Simulation summary

- Ba2Sr2Cu [P4/mmm], Au substitutional on Cu, 25% Au doping: HSE06 hybrid DFT density of states within about 0.4 eV of the Fermi energy 0.883 states/eV per atom
- Zr6MnIn2 [P-62m], neutral In vacancy, 27-atom host supercell: DFT-LDA density of states within about 0.4 eV of the Fermi energy 1.216 states/eV per atom
- Co2Pd3Ni3 [Cm], neutral Pd vacancy (next to 2 Co, 6 Ni and 4 Pd), 24-atom host supercell: HSE06 hybrid DFT density of states within about 0.4 eV of the Fermi energy 0.299 states/eV per atom, spin polarization near EF -26.69 %, net spin magnetic moment per cell 23.88 μ_B, largest atomic spin magnetic moment 2.246 μ_B
- CaZn4Al2 [I4/mmm], neutral Ca vacancy, 28-atom host supercell: HSE06 hybrid DFT density of states within about 0.4 eV of the Fermi energy 0.283 states/eV per atom
- Cu2HgGeS2Te2 [Fmm2]: HSE03 (remark: doubtful: the average over energy may be far from the value at the Fermi level itself, and can even change the other way) density of states within about 0.4 eV of the Fermi energy 0.046 states/eV per atom
- HfPt5Al [P4/mmm], Ni substitutional on Pt (11-fold site), 1 of 20 replaced: GGA-PBEsol density of states within about 0.4 eV of the Fermi energy 0.390 states/eV per atom
- TaNbMnB4 [Imm2], Ti substitutional on Ta, 1 of 5 replaced: r2SCAN meta-GGA density of states within about 0.4 eV of the Fermi energy 0.237 states/eV per atom, spin polarization near EF -4.58 %, net spin magnetic moment per cell 12.82 μ_B, largest atomic spin magnetic moment 2.767 μ_B
- AuCu2 [P63/mmc]: r²SCAN+SOC density of states within about 0.4 eV of the Fermi energy 0.307 states/eV per atom
- Y8CN3 [R-3m], Ta substitutional on Y (next to 3 N), 1 of 32 replaced: HSE06 hybrid DFT density of states within about 0.4 eV of the Fermi energy 0.513 states/eV per atom
- TaSnSSe3 [P3m1], neutral Sn-on-S antisite defect, 24-atom host supercell: DFT-LDA density of states within about 0.4 eV of the Fermi energy 0.379 states/eV per atom
- Mg15CuPb8 [F-43m]: WC density of states within about 0.4 eV of the Fermi energy 0.169 states/eV per atom
- La3Co2Ge4 [C2/m], As substitutional on Ge (3-fold site), 1 of 12 replaced: HSE06 hybrid DFT density of states within about 0.4 eV of the Fermi energy 0.368 states/eV per atom